Simulation summary

DFT-PBEsol run on Na2UO4 [Pbam], (100) surface, 11.4 Å film finished: surface formation energy = 0.52 J/m2
vdW-DF run on ScZr2Zn3 [P4/mmm], (110) surface, 9.3 Å thick film finished: DOS within ~0.2 eV of E_F = 1.012 states/eV per atom
r2SCAN+D3(BJ)+SOC run on YIrInGa4 [P4/mmm], neutral In-on-Ga antisite, 28-atom cell, from the pure elements (remark: doubtful: it includes the strain energy of another functional's geometry) finished: ΔE_f = 0.33 eV
DFT-r2SCAN run on Ti2MoAlC2 [P63mc], gallium on the aluminum site, substitution level 1/8 finished: unit-cell parameter a = 3.042 Å, c = 18.48 Å, avg. dopant–NN distance (12 neighbors) = 2.930 Å, ΔV/V (per-atom volumes) = -0.103 %
optB88-vdW run on BaAu [Pnma], (100) surface, 12.4 Å thick film finished: DOS within ~0.2 eV of E_F = 0.750 states/eV per atom
DFT-r2SCAN run on Ge2Si3C2 [Cm], neutral carbon monovacancy (site 2 of 4), simulation box of 42 atoms finished: DOS within ~0.4 eV of E_F = 0.135 states/eV per atom
HSE03 run on La2Y2O [P4/mmm], neutral O vacancy, 30-atom cell finished: DOS within ~0.4 eV of E_F = 0.888 states/eV per atom
SevenNet-l3i5 (machine-learned potential) run on NiAu2In [I4/mmm], (100) surface, 8.1 Å thick film finished: surface formation energy = 0.91 J/m2
PBEsol+DMFT run on HfZr3MoC5 [R3m], oxygen on the carbon site (site 3 of 5), substitution level 1/15 finished: largest paramagnetic-state d-shell local moment at long times = 0.070 Bohr magnetons, largest unscreened (instantaneous) d-shell local moment = 1.749 Bohr magnetons
MVS run on CdBr2 [R-3m], sheet, 4 layers finished: CBM effective mass = 0.34 m_e
vdW-DF2 run on RuIn3 [P42/mnm], (100) surface, 7.0 Å thick film finished: theoretical energy band gap = 0.00 eV
DFT-HSE06 run on Ag2Nb3Se6Te [Amm2] (remark: doubtful: it includes the strain energy of another functional's geometry) finished: formation energy = -0.78 eV atom⁻¹
PET-MAD-S 1.6 (machine-learned potential) run on ScAgSn [P63mc], (10-10) surface, 15.8 Å thick film finished: surface formation energy = 1.39 J/m2
r2SCAN+D3(BJ) run on Bi2Sb4S4Te5 [Cm] finished: mean atomic volume = 29.9 Å3/atom
MACE-MPA-0+D3(BJ) (machine-learned potential) run on VCdI4 [C2/m] finished: lowest Γ-point phonon frequency excluding acoustic modes (imaginary reported as negative) = 49.86 1/cm
DFT-HSE06 run on CrAuF6 [R-3], neutral Cr vacancy, 32-atom cell finished: theoretical largest E_g near the Fermi energy = 1.225 eV, theoretical occupied-unoccupied gap = 0.346 eV, net spin magnetization integrated over the cell = 4 Bohr magnetons, largest single-site spin moment (m_max) = 1.800 Bohr magnetons
DFT-r2SCAN run on La4SnSe3 [I4/mmm], (100) surface, 12.3 Å thick film finished: workfunction = 2.74 eV
TASK run on Mg3Cd3Se4Te2 [P3m1], antimony on the tellurium site (next to 4 Cd), substitution level 1/8 (remark: doubtful: the moment doesn't fit the electron count, so bands are partly filled on this k-mesh) finished: net spin magnetization integrated over the cell = 0.846 Bohr magnetons, largest single-site spin moment (m_max) = 0.206 Bohr magnetons
DFT-r2SCAN run on lithium chromium pyrophosphate (LiCrP2O7) [P21], arsenic on the oxygen site (site 1 of 7), substitution level 1/28 finished: net spin magnetization integrated over the cell = 11 Bohr magnetons, largest single-site spin moment (m_max) = 2.622 Bohr magnetons
mBEEF run on HfZr2TiN2 [Amm2], (010) surface, 15.2 Å film finished: workfunction = 3.28 eV
DFT-r2SCAN run on ZrRuRhGa [F-43m], Ti substituting for Zr, 1 in 8 finished: unit-cell parameter a = 6.239 Å, avg. dopant–NN distance (8 neighbors) = 2.647 Å, ΔV/V (per-atom volumes) = -1.203 %
r2SCAN+SOC run on TaFe2Al [P4/mmm], lead on the aluminum site, substitution level 1/8 (remark: doubtful: it includes the strain energy of another functional's geometry) finished: substitution energy = 3.63 eV
r2SCAN+SOC run on Mo3Pt2Cu3 [P-4m2], Ir substituting for Pt (next to 8 Cu and 4 Mo), 1 in 8 finished: DOS within ~0.4 eV of E_F = 0.613 states/eV per atom
DFT-r2SCAN run on Mg2WMoO6 [R3], nitrogen on the oxygen site (site 2 of 2), substitution level 1/24 finished: unit-cell parameter a = 5.176 Å, c = 14.08 Å, avg. dopant–NN distance (4 neighbors) = 2.074 Å, ΔV/V (per-atom volumes) = 0.117 %